Calculated properties

When the gas-phase dissociative electron attachment e⁻ + MoCl4(NMe2) → MoCl3(NMe2)⁻ + Cl is calculated with ωB97M-V//ωB97X-D3(BJ) (remark: not checked against measurements; far from the other functionals), the thermochemical threshold at 0 K is -0.10 eV.